Compound	Space group	System	measured	Functional	Calculated E$_{g}$ [eV]
wurtzite AlN	P63mc	-2% biaxial strain in the (0001) plane	unstrained AlN (adamantine, P63mc): band gap 6.2 eV (300 K)	WC	4.46